CaSm [R-3m] was studied in DFT-PBE, where its total magnetic moment per atom equals 3.32 μ_B/atom.

Ba4MoNi6O16 [Fmm2] was studied in DFT (r2SCAN), where its total magnetic moment per atom equals 0.00 μ_B/atom.